First-principles data

Crystal, Symmetry, System, Method, Remark, Cell volume per atom [Å3/atom]
ZnMnSeTe, R-3m, spins ferromagnetic, DFT-PBEsol, doubtful, 21